DFT results

formula & case & theory & remark & coadsorption energy of the two molecules prior to reaction (negative when bound) [eV] & reaction energy ΔE, separated reactants → separated products [eV] & energy of the separated products relative to the separated reactants, at the best site found [eV] & energy of the adsorbed products relative to the separated reactants, before desorption [eV] & energy cost of releasing both volatile products from the surface into the gas phase [eV] \\
\hline
alpha-cristobalite SiO$_{2}$ (101) surface, single silanol coverage 4.9 /nm² & reaction O-Mo(NtBu)2(NMe2)* + H2O + H2O → O-Mo(NtBu)2(OH)* + HNMe2 + H2O (co-reactant's ligand exchange; following O-H* + Mo(NtBu)2(NMe2)2 → O-Mo(NtBu)2(NMe2)* + HNMe2; the grafted Mo is bonded to one O of the surface), 1.63 nm² cell & ωB97M-V//r2SCAN+rVV10 & not checked against measurements & -0.68 & 0.22 & -0.05 & -1.42 & 1.63 \\